According to r²SCAN, Au substituting for Pb (site 3 of 3) in Pb3Hf2SnO9 (P3m1) (1 in 9) has a substitutional energy of 4.46 eV. According to LDA, Pd-site Sn (SnPd) in PdIn (Pm-3m) (1 in 16) (remark: doubtful: it includes the strain energy of another functional's geometry) has a substitutional energy of 2.26 eV. At the r²SCAN+SOC level, Ta substituting for Nb in Nb2Pd9Bi (P4/mmm) (1 in 4) shows a substitutional energy of -0.20 eV. At the r²SCAN+SOC level, Cu-site Au (AuCu) in Ni3CuAl6 (P3m1) (1 in 4) shows a substitutional energy of -0.23 eV.